A neutral H interstitial in RbAuS2O8 in P-1 (36-atom cell) was studied in PBEsol, where its calculated maximum bandgap in the neighbourhood of the Fermi energy equals 2.173 eV and its calculated highest occupied to lowest unoccupied eigenvalue gap equals 0.542 eV.